Crystal & Space group & Method & Computed E_gap [eV] \\
\hline
trigonal Al₉TiY₂ & P3̄m1 & HSE06 hybrid DFT & 0.00 \\